First-principles data

Within LAK on r²SCAN geometries, an In atom (bonded to 4 O at 1.99 to 2.14 Å) in underdense amorphous InGaZnO4 of density 4.75 g/cm³ (defect-free, quenched sample 7) (remark: such values missed their lab check, which had only other elements; a learned potential made the glass) is found to have a quadrupole coupling C_Q of ¹¹⁵In of -345 MHz.